Calculated properties

Crystal & System & Functional & Remark & Electron-impact total ionization cross section (TICS) at 70 eV [Å²] & Electron-impact total ionization cross section (TICS) at 100 eV [Å²] & Electron-impact total ionization cross section (TICS) at 200 eV [Å²] & Electron-impact total ionization cross section (TICS) at 500 eV [Å²] & Electron-impact total ionization cross section (TICS) at 1000 eV [Å²] \\
\hline
gaseous AlMe3(CO) & name: carbonyltrimethylaluminium & binary-encounter-Bethe (BEB) theory on G0W0 levels//ωB97X-D3(BJ) & not checked against measurements & 16.2 & 15.5 & 12.1 & 7.03 & 4.24 \\